Simulation summary

Task: estimate the PBEsol result for grain boundary diffusion of Hf along the Σ3(111)[11̄0] symmetric tilt boundary of fcc Cu (remark: the same calculation in r2SCAN missed its lab check).
Answer: migration barrier of the pair of substitutional Hf and a vacancy on Cu sites (along [1-10]) 0.70 eV and migration barrier of the pair of substitutional Hf and a vacancy on Cu sites (along [11-2]) 0.70 eV